Simulation summary

formula; theory; d_min(O–Ru), adsorbate O to surface Ru [Å]; d(O–H) in the adsorbate [Å]
H₂O adsorbed on the Ru(10-11) surface; rev-vdW-DF2; 2.28; 0.98